Relaxed structures from a DFT study of the aqueous cleavage of the Ta-O bond of TaO(OH)2-OTaO(OH)2 (a cluster model of Ta2O5) by water (helped by NH3); 3 further explicit waters, hydrolysis

They can include metastable forms and fragments. Learned potentials proposed many of the starting structures.

The products' complex (15 H, 1 N, 11 O and 2 Ta atoms, singlet), relaxed in B3LYP-D4 in a continuum of water:
29
pbc="F F F"
O 3.168 -0.223 -1.543
Ta 2.012 0.462 -0.095
O 0.864 1.312 -1.824
O 0.559 1.154 0.912
O 0.897 -1.237 -0.429
Ta -2.632 0.268 -0.448
O -2.092 1.642 0.951
O -1.664 -1.121 -1.393
O -1.683 1.626 -1.653
O 2.944 -0.305 1.429
N -0.397 -1.806 1.966
O -4.299 0.349 -1.056
O 3.061 2.122 -0.15
O -2.898 -0.869 1.213
H 1.056 0.936 -2.697
H 2.917 -0.878 -2.209
H -0.715 -1.222 -1.112
H -1.857 2.564 -1.479
H -0.402 1.397 0.973
H 3.845 -0.654 1.356
H 0.019 -1.241 2.713
H 0.161 -1.683 1.083
H -1.38 -1.478 1.774
H 1.343 -1.981 -0.859
H -2.452 1.478 1.835
H 3.679 2.36 -0.856
H -0.149 1.435 -1.762
H -0.402 -2.789 2.252
H -3.503 -1.619 1.108

The reactants' complex (15 H, 1 N, 11 O and 2 Ta atoms, singlet), relaxed in B3LYP-D4 in a continuum of water:
29
pbc="F F F"
O 0.001 -3.162 -1.751
Ta -0.562 -1.639 -0.647
O 0.529 -2.38 0.896
O -2.25 -2.431 -0.115
O -0.604 -0.01 0.303
Ta 0.154 1.53 1.35
O -0.738 2.863 0.541
O -1.134 1.198 2.832
O 1.41 2.581 2.478
O 1.442 -0.824 -1.347
N -1.73 2.051 -1.948
O 1.724 1.295 0.021
O 1.243 -0.345 2.431
O -1.255 -0.662 -2.263
H 1.028 -3.202 0.79
H -1.265 2.588 -2.688
H -0.933 0.51 3.483
H 2.143 2.164 2.953
H 2.185 -1.434 -1.223
H 1.663 0.029 -0.818
H -1.37 2.366 -1.011
H -1.545 1.024 -2.091
H -2.738 2.227 -2.003
H 0.817 -3.4 -2.211
H 2.605 1.567 0.313
H 1.06 -1.178 1.904
H 2.209 -0.264 2.469
H -1.22 -1.059 -3.145
H -2.868 -2.004 0.496
